Relaxed structures from a DFT study of these cases:
- O on C's site with added H near the interface of nitrided SiO2 on the polar faces of 4H-SiC
- O on C's site near the interface of nitrided SiO2 on the polar faces of 4H-SiC

They can include metastable forms and reference structures, such as a clean host or a free molecule. Learned potentials proposed many of the starting structures, and made any amorphous part.

A periodic cell (C82H4N13O63Si122, charge +1), relaxed in r2SCAN:
284
Lattice="11.0972 0 0 -0.4268 11.089 0 -0.4669 -0.38 26.8402" pbc="T T T"
C 7.973 0.669 0.538
C 2.017 2.023 0.71
C 6.327 6.479 0.746
C 3.274 7.25 0.679
C 0.195 7.91 0.67
C 10.119 2.906 0.791
N 4.993 1.34 0.925
C 1.205 5.018 0.856
N 8.354 8.751 0.875
N 5.388 9.534 0.868
N 2.437 10.213 0.938
N 10.531 10.934 0.89
N 7.084 3.571 0.97
N 4.184 4.241 0.972
N 9.234 5.787 0.999
Si 7.088 9.975 1.24
Si 1.564 0.288 1.342
Si 9.716 1.101 1.293
Si 6.67 1.866 1.343
Si 5.013 7.817 1.268
Si 1.983 8.509 1.312
Si 10.027 9.249 1.271
Si 3.746 2.548 1.357
Si 0.753 3.293 1.417
Si 8.766 4.099 1.421
Si 5.831 4.74 1.427
Si 2.936 5.474 1.41
Si -0.173 6.209 1.447
Si 8.032 7.039 1.39
Si 4.123 10.724 1.356
C 1.562 0.333 3.245
C 9.672 1.095 3.207
C 6.699 1.822 3.24
C 4.98 7.738 3.192
C 1.983 8.449 3.211
C 10.102 9.193 3.187
C 7.111 9.994 3.178
C 3.702 2.549 3.266
C 0.738 3.289 3.291
C 8.823 4.05 3.294
C 5.846 4.793 3.298
C 2.876 5.519 3.281
C -0.134 6.24 3.302
C 7.964 7.019 3.269
C 4.123 10.702 3.256
Si 6.686 8.262 3.849
Si 0.699 9.677 3.824
Si 8.82 10.447 3.828
Si 6.262 0.108 3.872
Si 3.264 0.834 3.892
Si 0.285 1.563 3.867
Si 8.397 2.318 3.877
Si 5.419 3.056 3.894
Si 2.446 3.79 3.906
Si 10.541 4.515 3.915
Si 7.548 5.291 3.912
Si 4.574 6.028 3.895
Si 1.579 6.732 3.878
Si 9.675 7.49 3.884
Si 3.697 8.97 3.852
C 0.695 9.652 5.715
C 8.816 10.44 5.744
C 6.254 0.116 5.78
C 3.239 0.843 5.837
C 0.289 1.551 5.784
C 8.409 2.317 5.775
C 5.429 3.066 5.787
C 2.447 3.797 5.793
C 10.557 4.508 5.803
C 7.558 5.288 5.797
C 4.575 6.036 5.789
C 1.575 6.725 5.762
C 9.675 7.481 5.775
C 6.682 8.253 5.764
C 3.692 8.979 5.77
Si 1.52 0.265 6.279
Si 9.669 1.07 6.376
Si 6.707 1.839 6.406
Si 3.729 2.597 6.426
Si 0.756 3.279 6.419
Si 8.838 4.048 6.403
Si 5.855 4.805 6.418
Si 2.875 5.526 6.405
Si -0.134 6.249 6.394
Si 7.966 7.015 6.407
Si 4.981 7.762 6.409
Si 1.988 8.436 6.356
Si 10.082 9.197 6.379
Si 7.103 9.971 6.399
Si 4.119 10.712 6.409
O 1.329 -0.093 8.031
C 1.943 8.307 8.228
C 9.711 1.071 8.262
C 6.757 1.877 8.299
C 3.85 2.708 8.293
C 0.8 3.244 8.31
C 8.861 4.06 8.278
C 5.892 4.851 8.309
C 2.891 5.527 8.289
C -0.139 6.247 8.275
C 7.977 7.028 8.304
C 4.973 7.786 8.305
C 10.064 9.191 8.285
C 7.09 9.991 8.299
C 4.111 10.797 8.3
H 2.324 9.25 8.607
Si 7.989 0.619 8.936
Si 5.066 1.442 8.935
Si 10.133 2.808 8.882
Si 7.164 3.61 8.941
Si 1.183 5.059 8.899
Si 9.266 5.782 8.931
Si 6.279 6.566 8.945
Si 3.288 7.226 8.942
Si 0.249 7.96 8.938
Si 8.366 8.747 8.936
Si 10.456 10.881 8.905
Si 4.207 4.381 8.957
Si 5.366 9.513 8.952
Si 2.851 -0.051 9.092
Si 2.252 2.186 9.057
C 10.099 2.862 10.728
C -0.082 -0.061 10.794
C 7.991 0.659 10.831
C 4.997 1.422 10.838
C 7.148 3.631 10.837
C 1.167 5.147 10.76
C 9.273 5.825 10.836
C 6.276 6.584 10.841
C 3.271 7.316 10.846
C 0.272 8.046 10.839
C 8.407 8.808 10.828
C 5.393 9.524 10.848
C 2.059 2.195 10.884
C 4.166 4.386 10.87
C 2.389 10.343 10.853
Si 0.721 3.406 11.216
Si 9.713 1.176 11.435
Si 7.99 7.077 11.445
Si 1.974 8.556 11.447
Si 6.71 1.911 11.455
Si 3.732 2.679 11.53
Si 8.871 4.094 11.457
Si 5.879 4.865 11.497
Si 2.846 5.587 11.504
Si -0.123 6.31 11.499
Si 4.978 7.787 11.496
Si 10.119 9.307 11.467
Si 7.111 10.028 11.459
Si 4.142 10.785 11.473
Si 1.576 0.486 11.572
C 0.707 3.393 12.934
C 9.728 1.203 13.334
C 6.685 1.922 13.32
C 7.996 7.096 13.306
C 1.962 8.546 13.341
C 7.103 10.044 13.341
C 3.698 2.668 13.422
C 8.898 4.089 13.378
C 5.907 4.873 13.409
C 2.821 5.551 13.437
C 4.96 7.762 13.416
C 10.111 9.356 13.372
C 4.127 10.762 13.356
C 1.578 0.474 13.529
C -0.133 6.301 13.451
Si 0.344 1.895 13.945
Si 8.407 2.392 13.939
Si 2.204 3.79 13.931
Si 7.659 5.373 13.942
Si 3.675 9.027 13.924
Si 8.799 10.588 13.946
Si 6.254 0.198 13.958
Si 3.334 0.938 14.037
Si 5.435 3.171 14.026
Si -0.389 4.44 13.957
Si 9.672 7.629 13.963
Si 6.692 8.3 13.977
Si 4.548 6.002 14.073
Si 1.564 6.788 14.081
Si 0.713 9.789 14.077
C 0.727 3.351 15.249
H 6.701 8.293 15.457
O 3.475 8.99 15.545
O 8.4 2.212 15.575
O 7.948 5.503 15.552
O 8.556 10.764 15.58
N 6.304 0.438 15.698
O 3.644 1.003 15.657
O 4.544 5.702 15.709
N 9.496 7.831 15.67
N 5.399 3.134 15.78
N 0.732 9.473 15.817
N 1.633 6.849 15.857
Si 7.928 0.776 16.208
Si 5.067 1.496 16.32
H 0.72 3.318 16.338
Si 2.131 8.486 16.304
Si 8.983 6.375 16.442
O 10.358 5.498 16.687
Si -0.627 8.826 16.705
Si 5.018 4.526 16.756
Si 0.613 6.303 17.176
O 6.137 5.205 17.716
O 0.032 7.732 17.721
O 7.918 0.882 17.785
O 8.23 6.821 17.768
O 2.597 8.466 17.826
O 9.754 9.739 17.828
O 4.915 1.542 17.933
O 3.924 3.956 17.85
Si 6.883 6.378 18.537
O 1.162 5.689 18.592
O 5.955 7.697 18.695
O 0.291 0.68 18.84
Si 4.005 2.615 18.778
O 2.524 2.015 18.995
Si 10.014 10.503 19.228
Si 7.623 0.403 19.295
O 6.034 10.355 19.341
Si 2.472 8.878 19.372
O 2.082 10.446 19.391
Si 1.728 0.764 19.593
O 9.01 -0.211 19.808
Si 5.538 8.852 19.755
O 7.445 5.82 19.936
Si 0.689 6.389 20.023
O 3.949 8.792 20.008
O 7.408 1.754 20.149
O 10.149 6.224 20.115
O 1.436 7.85 20.093
O 4.645 2.835 20.234
O -0.373 9.817 20.553
Si 8.813 5.529 20.755
O 8.932 3.902 20.879
O 6.232 8.441 21.148
O 1.413 0.872 21.193
Si 7.928 2.716 21.358
O 1.204 5.648 21.375
Si 5.139 2.614 21.754
Si 0.21 10.668 21.832
O 6.558 3.38 21.939
O 5.437 1.063 22.148
O 8.573 6.154 22.216
O 7.586 10.423 22.161
O 8.667 1.83 22.502
Si 6.602 9.199 22.51
O 10.525 0.02 22.784
O 3.988 3.1 22.763
O 1.263 9.886 22.787
Si 8.971 0.317 23
Si 1.296 5.763 22.98
O 5.299 9.796 23.25
O 2.349 6.902 23.435
Si 5.269 0.226 23.524
O 1.827 4.353 23.535
Si 7.722 6.607 23.489
O 7.331 8.162 23.469
O 6.388 5.701 23.655
O -0.101 6.103 23.714
O 3.709 0.213 23.863
Si 3.178 3.645 24.037
Si 2.033 10.336 24.147
O 8.617 -0.002 24.568
O 4.586 7.303 24.712
O 6.125 0.853 24.775
O 4.189 4.666 24.783
Si 5.291 5.844 24.821
O 8.629 6.508 24.806
Si 2.987 7.504 24.782
O 2.567 9.038 24.928
O 1.501 0.104 25.121
O 2.636 2.521 25.072
Si 10.121 6.022 25.071
O -0.065 2.128 25.203
O 8.252 2.351 25.349
Si 7.587 0.846 25.5
O 9.979 4.442 25.453
Si 1.415 1.627 25.667
Si 9.724 2.885 25.807
O 2.511 6.672 26.106
O -0.29 7.109 26.105
O 6.129 5.827 26.201
H 0.781 4.638 26.606

A periodic cell (C82H4N13O63Si122, net moment 1 μB), relaxed in r2SCAN:
284
Lattice="11.0972 0 0 -0.4268 11.089 0 -0.4669 -0.38 26.8402" pbc="T T T"
C 7.982 0.709 0.536
C 2.027 2.069 0.7
C 3.289 7.298 0.686
C 0.21 7.959 0.68
C 10.13 2.948 0.786
C 1.218 5.074 0.849
C 6.343 6.524 0.752
N 5.007 1.387 0.913
N 8.374 8.793 0.879
N 5.41 9.571 0.854
N 2.452 10.259 0.926
N 10.543 10.979 0.881
N 7.096 3.615 0.967
N 4.197 4.299 0.959
N 9.252 5.832 1.003
Si 7.104 10.014 1.248
Si 1.577 0.333 1.343
Si 9.726 1.141 1.293
Si 6.682 1.909 1.346
Si 3.759 2.602 1.345
Si 5.029 7.861 1.276
Si 1.998 8.561 1.321
Si 10.044 9.3 1.285
Si 4.142 10.763 1.346
Si 0.768 3.347 1.405
Si 8.778 4.143 1.425
Si 5.844 4.787 1.429
Si 2.946 5.526 1.419
Si 8.05 7.085 1.4
Si -0.156 6.262 1.46
C 1.579 0.389 3.233
C 9.677 1.139 3.192
C 6.712 1.862 3.24
C 3.717 2.609 3.238
C 4.996 7.781 3.196
C 1.999 8.505 3.216
C 10.122 9.25 3.198
C 7.128 10.035 3.183
C 4.147 10.735 3.23
C 0.75 3.354 3.269
C 8.833 4.094 3.294
C 5.859 4.838 3.297
C 2.885 5.574 3.289
C -0.117 6.3 3.311
C 7.982 7.066 3.276
Si 0.289 1.628 3.842
Si 8.838 10.495 3.837
Si 6.274 0.145 3.876
Si 3.303 0.883 3.852
Si 8.411 2.357 3.886
Si 5.432 3.099 3.889
Si 2.456 3.838 3.899
Si 10.548 4.574 3.912
Si 7.561 5.336 3.916
Si 4.585 6.071 3.901
Si 1.593 6.798 3.904
Si 9.693 7.551 3.901
Si 6.701 8.304 3.857
Si 3.711 9.014 3.854
Si 0.72 9.738 3.856
C 3.324 0.895 5.733
C 0.276 1.649 5.718
C 6.268 0.139 5.787
C 8.418 2.348 5.788
C 5.447 3.105 5.779
C 2.451 3.84 5.791
C 10.546 4.587 5.792
C 7.564 5.33 5.799
C 4.583 6.07 5.792
C 1.588 6.798 5.797
C 9.688 7.55 5.79
C 6.695 8.287 5.771
C 3.708 9.009 5.771
C 0.725 9.736 5.756
C 8.836 10.486 5.752
Si 1.585 0.422 6.235
Si 9.71 1.107 6.388
Si 6.711 1.861 6.413
Si 3.747 2.615 6.395
Si 0.73 3.359 6.391
Si 8.837 4.085 6.403
Si 5.861 4.834 6.417
Si 2.878 5.569 6.413
Si -0.13 6.319 6.407
Si 7.981 7.055 6.415
Si 4.994 7.791 6.416
Si 2.007 8.521 6.424
Si 10.116 9.269 6.413
Si 7.125 10.004 6.404
Si 4.119 10.735 6.407
H 1.827 1.331 7.639
C 9.768 1.083 8.284
C 6.72 1.853 8.309
C 3.811 2.663 8.283
C 0.713 3.422 8.284
C 8.832 4.079 8.28
C 5.87 4.84 8.31
C 2.886 5.557 8.297
C -0.144 6.324 8.289
C 7.976 7.037 8.313
C 4.992 7.783 8.315
C 2.01 8.46 8.331
C 10.078 9.226 8.314
C 7.112 9.999 8.306
C 4.059 10.741 8.322
Si 2.089 2.275 8.833
O 1.025 10.915 8.827
Si 8.007 0.625 8.941
Si 10.109 2.84 8.878
Si 7.136 3.592 8.937
Si 1.157 5.135 8.898
Si 9.266 5.8 8.935
Si 6.278 6.552 8.948
Si 8.385 8.751 8.948
Si 4.995 1.37 8.951
Si 4.181 4.356 8.953
Si 3.296 7.254 8.962
Si 0.278 8.011 8.964
Si 5.397 9.505 8.954
Si 10.491 10.87 9.043
Si 2.431 10.102 9.071
C 2.039 2.046 10.696
C 10.083 2.824 10.728
C 7.985 0.627 10.842
C 4.991 1.352 10.846
C 7.137 3.59 10.836
C 1.165 5.103 10.761
C 9.271 5.793 10.843
C 6.274 6.537 10.848
C 8.406 8.764 10.848
C -0.158 -0.119 10.914
C 4.149 4.32 10.863
C 3.282 7.253 10.876
C 0.278 8.014 10.882
C 5.415 9.478 10.859
C 2.456 10.184 10.944
Si 0.731 3.323 11.148
Si 8.864 4.056 11.447
Si 1.583 0.367 11.495
Si 9.692 1.14 11.477
Si 6.697 1.867 11.453
Si 3.701 2.587 11.457
Si 5.866 4.814 11.489
Si 2.847 5.528 11.504
Si -0.123 6.268 11.504
Si 7.986 7.035 11.453
Si 4.986 7.742 11.507
Si 1.988 8.464 11.534
Si 10.102 9.257 11.523
Si 7.12 9.991 11.47
Si 4.155 10.712 11.505
C 0.744 3.308 12.876
C 6.685 1.875 13.325
C 7.998 7.046 13.32
C 9.72 1.167 13.37
C 3.685 2.596 13.371
C 8.902 4.041 13.369
C 5.905 4.822 13.405
C 2.827 5.49 13.444
C 4.97 7.714 13.431
C 1.968 8.463 13.411
C 10.108 9.294 13.424
C 7.111 10.001 13.361
C 4.146 10.702 13.388
C 1.593 0.404 13.501
C -0.127 6.238 13.461
Si 0.361 1.825 13.911
Si 2.216 3.722 13.898
Si -0.37 4.367 13.905
Si 7.663 5.319 13.942
Si 6.259 0.153 13.974
Si 3.333 0.877 14.022
Si 8.403 2.355 13.952
Si 5.419 3.118 13.998
Si 9.675 7.565 13.986
Si 6.7 8.254 13.99
Si 3.687 8.971 13.958
Si 8.802 10.546 13.975
Si 4.554 5.954 14.068
Si 1.568 6.714 14.111
Si 0.718 9.73 14.095
C 0.739 3.289 15.2
H 6.711 8.248 15.472
O 3.633 0.967 15.649
O 8.38 2.196 15.593
O 7.953 5.436 15.559
O 3.492 8.929 15.583
O 8.548 10.736 15.609
N 6.301 0.408 15.716
O 4.555 5.681 15.711
N 9.505 7.758 15.697
N 5.367 3.1 15.761
N 0.737 9.418 15.846
N 1.634 6.781 15.889
Si 7.921 0.756 16.221
Si 5.053 1.463 16.311
H 0.721 3.267 16.289
Si 2.135 8.425 16.319
Si 8.987 6.302 16.456
Si 5.007 4.492 16.744
O 10.36 5.428 16.726
Si -0.623 8.762 16.724
Si 0.612 6.243 17.202
O 6.119 5.161 17.731
O 0.031 7.672 17.749
O 7.917 0.871 17.799
O 3.904 3.93 17.837
O 8.223 6.755 17.776
O 2.593 8.413 17.847
O 9.75 9.676 17.847
O 4.904 1.519 17.927
Si 6.87 6.339 18.542
O 1.164 5.645 18.627
O 5.954 7.668 18.702
O 0.285 0.637 18.829
Si 3.991 2.593 18.765
O 2.512 1.987 18.983
Si 10.008 10.463 19.23
Si 7.621 0.382 19.301
O 6.029 10.335 19.342
Si 2.47 8.848 19.383
O 2.08 10.417 19.394
Si 1.721 0.734 19.581
O 9.006 -0.241 19.81
Si 5.537 8.829 19.756
O 7.428 5.802 19.954
Si 0.681 6.37 20.039
O 3.949 8.769 20.017
O 10.139 6.213 20.124
O 1.432 7.83 20.113
O 7.407 1.733 20.158
O 4.629 2.824 20.222
O -0.378 9.797 20.566
Si 8.803 5.521 20.764
O 8.927 3.893 20.882
O 1.403 0.86 21.18
O 6.234 8.435 21.153
Si 7.918 2.709 21.358
O 1.189 5.639 21.398
Si 5.125 2.622 21.744
Si 0.203 10.663 21.835
O 6.547 3.384 21.922
O 5.426 1.074 22.146
O 8.575 6.151 22.225
O 7.581 10.43 22.164
O 8.657 1.834 22.508
Si 6.598 9.204 22.511
O 3.976 3.126 22.747
O 10.518 0.025 22.781
O 1.262 9.896 22.795
Si 8.965 0.322 23.007
Si 1.291 5.784 23
O 5.295 9.808 23.245
O 2.345 6.927 23.435
Si 5.271 0.24 23.525
Si 7.728 6.617 23.498
O 7.332 8.17 23.468
O 1.828 4.379 23.563
O 6.399 5.706 23.662
O -0.102 6.136 23.728
O 3.711 0.23 23.862
Si 3.184 3.665 24.038
Si 2.032 10.357 24.153
O 8.615 0.006 24.573
O 4.591 7.32 24.678
O 6.134 0.872 24.764
O 4.204 4.68 24.777
Si 5.297 5.865 24.824
O 8.633 6.54 24.815
Si 2.994 7.527 24.78
O 2.576 9.062 24.927
O 1.497 0.132 25.113
O 2.651 2.531 25.061
Si 10.124 6.056 25.091
O -0.058 2.163 25.193
O 8.265 2.37 25.337
O 9.979 4.472 25.45
Si 7.593 0.869 25.506
Si 1.419 1.655 25.667
Si 9.73 2.915 25.808
O 2.535 6.702 26.109
O -0.285 7.152 26.11
O 6.132 5.873 26.201
H 0.799 4.712 26.6

A periodic cell (C82H4N13O63Si122, charge -1), relaxed in r2SCAN:
284
Lattice="11.0972 0 0 -0.4268 11.089 0 -0.4669 -0.38 26.8402" pbc="T T T"
C 7.996 0.718 0.546
C 2.038 2.08 0.709
C 3.296 7.314 0.707
C 0.219 7.97 0.696
C 10.139 2.957 0.798
C 6.351 6.54 0.76
N 5.019 1.4 0.915
C 1.225 5.081 0.863
N 8.388 8.806 0.89
N 5.421 9.582 0.858
N 2.462 10.271 0.937
N 10.556 10.991 0.896
N 7.105 3.629 0.968
N 4.206 4.317 0.956
N 9.261 5.845 1.007
Si 9.741 1.151 1.316
Si 5.038 7.876 1.293
Si 10.059 9.311 1.31
Si 7.115 10.023 1.264
Si 1.589 0.345 1.37
Si 6.692 1.922 1.356
Si 3.773 2.619 1.352
Si 0.776 3.354 1.428
Si 8.787 4.155 1.437
Si 5.854 4.802 1.436
Si 2.955 5.54 1.432
Si 8.061 7.098 1.412
Si 2.002 8.579 1.351
Si 4.154 10.776 1.36
Si -0.147 6.273 1.475
C 1.597 0.407 3.248
C 9.697 1.149 3.212
C 6.727 1.874 3.243
C 3.733 2.628 3.233
C 5.002 7.798 3.205
C 1.995 8.531 3.248
C 10.138 9.265 3.217
C 7.14 10.047 3.19
C 4.16 10.751 3.235
C 0.758 3.357 3.288
C 8.843 4.105 3.299
C 5.87 4.856 3.297
C 2.892 5.591 3.295
C -0.109 6.312 3.319
C 7.992 7.079 3.283
Si 6.286 0.157 3.888
Si 3.318 0.905 3.866
Si 0.316 1.624 3.896
Si 8.427 2.366 3.897
Si 5.447 3.115 3.891
Si 2.467 3.851 3.91
Si 10.559 4.585 3.922
Si 7.571 5.348 3.924
Si 4.593 6.086 3.91
Si 1.599 6.815 3.921
Si 9.703 7.565 3.916
Si 6.708 8.317 3.869
Si 3.716 9.035 3.878
Si 0.726 9.785 3.917
Si 8.848 10.505 3.855
C 3.388 0.949 5.707
C 6.289 0.147 5.789
C 0.315 1.637 5.766
C 8.439 2.355 5.793
C 5.478 3.129 5.772
C 2.462 3.855 5.792
C 10.554 4.599 5.793
C 7.576 5.341 5.802
C 4.59 6.083 5.796
C 1.593 6.823 5.804
C 9.697 7.561 5.801
C 6.701 8.295 5.778
C 3.714 9.031 5.785
C 0.713 9.814 5.812
C 8.839 10.494 5.762
Si 9.734 1.11 6.396
Si 6.728 1.868 6.412
Si 3.779 2.634 6.385
Si 0.733 3.355 6.39
Si 8.849 4.092 6.405
Si 5.872 4.846 6.42
Si 2.879 5.584 6.413
Si -0.12 6.326 6.413
Si 7.989 7.062 6.421
Si 4.993 7.805 6.425
Si 1.998 8.57 6.447
Si 10.126 9.288 6.425
Si 7.134 10.012 6.412
Si 4.131 10.761 6.43
Si 1.742 0.522 6.502
H 2.249 10.537 7.299
C 9.742 1.066 8.294
C 6.73 1.858 8.306
C 3.809 2.636 8.262
C 0.716 3.375 8.268
C 8.835 4.072 8.28
C 5.862 4.827 8.31
C 2.885 5.544 8.293
C -0.142 6.301 8.293
C 7.968 7.019 8.317
C 4.99 7.778 8.322
C 1.996 8.428 8.343
C 10.058 9.199 8.327
C 7.125 9.983 8.314
C 4.158 10.741 8.351
Si 2.054 2.076 8.634
Si 7.995 0.616 8.942
Si 5.013 1.367 8.942
Si 10.107 2.82 8.868
Si 7.137 3.587 8.932
Si 4.161 4.324 8.939
Si 1.162 5.092 8.886
Si 9.266 5.786 8.933
Si 6.267 6.537 8.947
Si 2.413 10.14 8.922
O 0.922 10.919 8.875
Si 3.287 7.246 8.963
Si 0.275 7.996 8.969
Si 8.377 8.727 8.951
Si 5.417 9.497 8.966
Si 10.413 10.842 9.085
C 2.026 2.006 10.617
C 10.074 2.805 10.721
C 7.968 0.613 10.846
C 4.987 1.345 10.837
C 7.131 3.577 10.833
C 1.16 5.08 10.75
C 9.264 5.778 10.841
C 6.264 6.519 10.848
C 10.898 -0.142 10.943
C 4.138 4.301 10.851
C 3.276 7.239 10.876
C 0.265 7.998 10.885
C 8.39 8.743 10.855
C 5.41 9.459 10.867
C 2.44 10.18 10.88
Si 0.743 3.282 11.104
Si 6.683 1.854 11.447
Si 3.672 2.559 11.411
Si 8.859 4.039 11.436
Si 1.575 0.349 11.453
Si 9.671 1.129 11.483
Si 5.852 4.794 11.478
Si 2.839 5.511 11.487
Si -0.125 6.248 11.491
Si 7.975 7.015 11.451
Si 4.978 7.727 11.502
Si 1.983 8.47 11.499
Si 10.084 9.233 11.531
Si 7.107 9.975 11.472
Si 4.13 10.699 11.47
C 0.743 3.28 12.842
C 6.673 1.861 13.322
C 3.671 2.575 13.345
C 7.988 7.027 13.322
C 9.705 1.155 13.376
C 8.895 4.024 13.361
C 5.894 4.805 13.399
C 2.819 5.472 13.433
C 4.961 7.698 13.429
C 1.96 8.452 13.393
C 10.094 9.273 13.432
C 7.102 9.985 13.365
C 4.132 10.688 13.368
C 1.58 0.384 13.486
C -0.133 6.218 13.452
Si 0.356 1.806 13.889
Si 8.391 2.342 13.949
Si 2.208 3.701 13.871
Si -0.37 4.343 13.875
Si 7.654 5.299 13.935
Si 3.676 8.96 13.941
Si 6.243 0.137 13.959
Si 3.317 0.86 13.999
Si 5.4 3.1 13.979
Si 9.668 7.543 13.981
Si 6.69 8.237 13.988
Si 8.792 10.53 13.976
Si 4.544 5.939 14.057
Si 1.562 6.7 14.091
Si 0.71 9.716 14.08
C 0.733 3.274 15.172
H 6.704 8.227 15.47
O 3.616 0.953 15.632
O 8.36 2.186 15.594
O 7.949 5.411 15.557
O 3.485 8.919 15.57
O 8.534 10.723 15.614
N 6.283 0.393 15.708
N 5.345 3.087 15.749
O 4.548 5.672 15.706
N 9.502 7.732 15.697
N 0.729 9.403 15.839
N 1.628 6.767 15.88
Si 7.902 0.744 16.211
Si 5.033 1.448 16.293
H 0.711 3.258 16.261
Si 2.128 8.413 16.302
Si 8.985 6.276 16.45
Si 4.997 4.479 16.731
O 10.357 5.407 16.735
Si -0.625 8.742 16.715
Si 0.61 6.228 17.194
O 6.106 5.148 17.729
O 0.028 7.656 17.747
O 7.9 0.86 17.792
O 3.898 3.922 17.835
O 8.22 6.731 17.773
O 2.587 8.407 17.834
O 9.75 9.654 17.846
O 4.886 1.504 17.914
Si 6.864 6.323 18.535
O 1.163 5.636 18.628
O 5.956 7.659 18.704
O 0.275 0.626 18.823
Si 3.982 2.581 18.754
O 2.5 1.982 18.974
Si 10.003 10.449 19.224
Si 7.614 0.373 19.292
O 6.021 10.327 19.342
Si 2.464 8.842 19.367
O 2.075 10.412 19.389
Si 1.712 0.727 19.571
O 8.998 -0.256 19.8
Si 5.531 8.821 19.753
O 7.42 5.794 19.953
Si 0.676 6.368 20.034
O 3.942 8.759 20.006
O 10.133 6.208 20.122
O 1.425 7.829 20.105
O 7.406 1.723 20.153
O 4.617 2.8 20.217
O -0.384 9.795 20.569
Si 8.797 5.515 20.761
O 8.923 3.886 20.875
O 1.397 0.861 21.169
O 6.221 8.436 21.157
Si 7.912 2.704 21.351
O 1.181 5.65 21.402
Si 5.119 2.618 21.74
Si 0.2 10.667 21.833
O 6.54 3.386 21.904
O 5.434 1.077 22.154
O 8.572 6.14 22.225
O 7.584 10.426 22.161
O 8.645 1.833 22.506
Si 6.598 9.204 22.512
O 3.975 3.13 22.744
O 10.514 0.034 22.776
O 1.262 9.91 22.796
Si 8.96 0.324 23.009
Si 1.286 5.792 23.006
O 5.302 9.814 23.254
O 2.337 6.936 23.446
Si 5.279 0.246 23.537
Si 7.732 6.613 23.501
O 7.337 8.167 23.46
O 1.831 4.385 23.557
O 6.401 5.707 23.667
O -0.105 6.138 23.738
O 3.716 0.239 23.862
Si 3.185 3.671 24.039
Si 2.034 10.37 24.156
O 8.613 0.006 24.573
O 4.588 7.326 24.664
O 6.144 0.877 24.773
O 4.205 4.688 24.773
Si 5.297 5.874 24.828
O 8.637 6.545 24.816
Si 2.993 7.537 24.79
O 2.581 9.074 24.923
O 1.501 0.145 25.115
O 2.654 2.537 25.06
Si 10.128 6.063 25.109
O -0.049 2.173 25.201
O 8.279 2.369 25.341
Si 7.603 0.872 25.522
O 9.982 4.478 25.457
Si 1.425 1.664 25.683
Si 9.739 2.92 25.825
O 2.541 6.725 26.125
O -0.282 7.164 26.12
O 6.129 5.896 26.203
H 0.805 4.711 26.613
